Calculated properties

With PBEsol, we obtain for a (010)-oriented monoclinic Ba2CN2I2 surface (C2/m, monoclinic) (4.7 Å film) an electron affinity χ of 1.9 eV. Calculations on a slab model of the (110) surface of MgSbSe2Br (about 11 Å thick (on the ordered crystal's own axes), with I for the outermost Br) with LDA yield an electron affinity χ of 4.4 eV. With r2SCAN+D3(BJ), we obtain for a 2D sheet of monoclinic Al2Se5 (C2/m, monoclinic) (2 layers) an electron affinity χ of 3.9 eV. Calculations on the (100) surface of K4H3F (I4/mmm) (5.5 Å film) with PBEsol yield an electron affinity χ of 0.6 eV. With r2SCAN, we obtain for a (10-10)-oriented hexagonal Cd3SSe2 surface (P63mc, hexagonal) (7.3 Å film) an electron affinity χ of 4.2 eV. Calculations on a 2D sheet of Mo2SSe3 with HISS+SOC (remark: doubtful) yield an electron affinity χ of 4.1 eV. With PBEsol, we obtain for the (100) surface of CdZn4S5 (Imm2) (7.7 Å film) an electron affinity χ of 3.8 eV. Calculations on a 2D sheet of monoclinic Sb4S3Te3 (P2/m, monoclinic) (3 layers) with LDA (remark: doubtful: the cells may differ in a second way, such as a distortion that only some of them made, so their differences needn't come from the stated change) yield an electron affinity χ of 5.0 eV. Calculations on a (100)-oriented tetragonal Cd2HgS2Te surface (I-4m2, tetragonal) (8.6 Å film) with r2SCAN+D4 yield an electron affinity χ of 4.4 eV. Calculations on a 2D sheet of monoclinic Hf2TiS2Se4 (C2/m, monoclinic) (2 layers) with r2SCAN-L yield an electron affinity χ of 5.3 eV. With PBEsol, we obtain for the (001) surface of Rb2SbF5 (Cmcm) (6.8 Å film) an electron affinity χ of 1.4 eV. Calculations on the (10-11) surface of Ba2SrSb2 (P-3m1) (12.3 Å film) with LDA yield an electron affinity χ of 2.2 eV. Calculations on a (110)-oriented orthorhombic Lu2ZrO5 surface (Cmcm, orthorhombic) (7.6 Å film) with PBEsol yield an electron affinity χ of 2.0 eV. Calculations on a (110)-oriented orthorhombic InGaSb2 surface (Pmn21, orthorhombic) (8.7 Å film) with HSEsol yield an electron affinity χ of 4.1 eV. With N12, we obtain for a (110)-oriented cubic Cs2SiH6 surface (Fm-3m, cubic) (11.8 Å film) an electron affinity χ of 1.7 eV. Calculations on a 2D sheet of In3GaTeSe3 with PBEsol+D3(BJ) (remark: doubtful) yield an electron affinity χ of 4.4 eV. Calculations on a (100)-oriented tetragonal MgAg2SiS4 surface (I-42m, tetragonal) (5.5 Å film) with HSE06 yield an electron affinity χ of 3.0 eV. With r2SCAN+SOC, we obtain for a (11-20)-oriented rhombohedral LaYAsSb surface (R3m, rhombohedral) (4.3 Å film) an electron affinity χ of 3.2 eV. With HISS, we obtain for the (11-20) surface of BaIrSbO6 (P312) (8.0 Å film) (remark: doubtful: the run may have ended in a false, metastable or unconverged electronic or spin state) an electron affinity χ of 5.9 eV. Calculations on a neutral Te-on-S antisite (next to 1 Sn and 2 Te) in a sheet of SnTeS4 (36-atom cell) with HISS+SOC (remark: doubtful) yield an electron affinity χ of 5.0 eV. Calculations on a (001)-oriented orthorhombic Ca3TaN3 surface (Cmcm, orthorhombic) (12.7 Å film) with r2SCAN yield an electron affinity χ of 2.8 eV. With PBEsol, we obtain for a (111)-oriented cubic Mg2Si surface (3.7 Å film) an electron affinity χ of 2.8 eV. With N12-SX, we obtain for a 2D sheet of monoclinic WMo2Se4Te2 (Cm, monoclinic) (1 layer) (remark: doubtful) an electron affinity χ of 3.8 eV. With rMS-RPBEl, we obtain for the (101) surface of CsHS (I4/m) (12.0 Å film) an electron affinity χ of 0.7 eV.